- NbPd4Au in C2/m: r²SCAN magnitude of the Au quadrupole coupling constant 214 MHz, highest NQR transition frequency for Au 110 MHz
- Al0.9Ba0.1O1.05N0.26 deposited on 4H-SiC: r²SCAN with hybrid band edges (remark: a learned potential made the glass; this method failed a lab check: barrier for electrons) conduction-edge offset (Al0.9Ba0.1O1.05N0.26 minus 4H-SiC) 0.611 eV
- lanthanum gold carbide (La6Au2C) in P21/c, monoclinic: r²SCAN principal component of the electric field gradient at the gold site 19.1 ×10²¹ V/m², η of the EFG at Au 0.32, magnitude of the Au quadrupole coupling constant 253 MHz, highest NQR transition frequency for Au 129 MHz
- CsHg(CO3)2 in C2/c, monoclinic: r²SCAN band center ε_2p − E_VBM of occupied O states -3.30 eV